First-principles data

crystal, space group, system, functional, remark, lowest plasmon energy (best-conducting or mean polarization) [eV]
ZnAl2Zr7N11, #157, "wavelength: 555, thickness: 200", "r²SCAN, for the best-conducting or the mean polarisation", above a zero of ε1 at 0.64 eV that is too damped to count, 15.74
HgB4N4, #187, -, "r²SCAN, for the best-conducting or the mean polarisation", -, 2.81